DFT results

TaNbO5 (I4mm) by r²SCAN -> theoretical band gap 1.69 eV
W-Cu compound WCu (Cmme) by LDA -> theoretical band gap 0.00 eV
tin(IV) oxide (SnO$_2$) (P6$_2$22) by GGA-PBEsol -> theoretical band gap 1.80 eV [experiment: SnO2 (P42/mnm): band gap = 3.6 eV (bulk)]
HfZr2TiO8 (C222), +3% biaxial strain in the (001) plane, other dimensions held by LAK -> theoretical band gap 3.37 eV